Computed values

With TPSS, we obtain for Hf2Si (I4/mcm, tetragonal) a theoretical energy band gap of 0.0 eV.
With r2SCAN meta-GGA, we obtain for ZB GaAs a theoretical energy band gap of 1.0 eV. As measured, GaAs (F-43m) has a band gap of 1.4 eV (cubic, 298 K).
With r2SCAN meta-GGA, we obtain for cubic perovskite KMgF3 (under biaxial strain of +3% in the (001) plane) a theoretical energy band gap of 7.9 eV.
Calculations on a sheet of WSSe (+1.5% biaxial strain in its plane) with HSE06 hybrid DFT yield a theoretical energy band gap of 2.1 eV.
With DFT (PBEsol), we obtain for an atomically thin sheet of IrO2 a theoretical energy band gap of 0.0 eV.
With DFT (PBE), we obtain for spinel V3O4 (constrained to the Fe3O4 lattice) a theoretical energy band gap of 0.0 eV.
With DFT (PBE), we obtain for SiO2 (Fd-3m) (-1.2% uniaxial strain along [111]) a theoretical energy band gap of 5.4 eV. In the lab, unstrained SiO2 (phase not stated) shows a band gap of 9.0 eV (indirect).
With r2SCAN meta-GGA, we obtain for In8P3As5 (P2, monoclinic) a theoretical energy band gap of 0.4 eV.